Calculated properties

r2SCAN run on Zn2BeO3 (space group Imm2) finished: formation energy from the elements = -2.02 eV per atom
r2SCAN run on orthorhombic ScAsSe (space group Pnma, no. 62) finished: bulk modulus B = 84 GPa
r2SCAN run on orthorhombic Y3Cu11(011) (space group Immm, no. 71) (remark: on (011), next to Cu and Y) finished: dissociative chemisorption energy of CH4 with fragments on neighbouring sites at the r²SCAN level = -0.20 eV
HSEsol run on triclinic Ag8Ga7AlTe8S8 (space group P1, no. 1) finished: net spin moment = 0.00 μB/atom
r2SCAN run on TmNiC2 (space group Amm2), (102) surface, no spin finished: surface energy γ = 1.78 J/m²
a hydrogen-like model (on r2SCAN's band mass) run on rhombohedral PdGe64 (space group R-3m, no. 166), Br at an interstitial site (remark: a hydrogen-like estimate) finished: donor ionization energy = 0.00 eV, deepest defect level measured from the nearest band edge = 0.00 eV
r2SCAN run on tetragonal W2CuAl5(101) (space group P4/mmm, no. 123) finished: surface energy γ = 2.17 J/m²
HSEsol run on triclinic Mg8Hg3ZnSe12 (space group P1, no. 1) finished: computed band gap in the presence of spin-orbit coupling = 2.21 eV, theoretical density = 4.79 g/cc, ΔE vs. competing phases = 28 meV per atom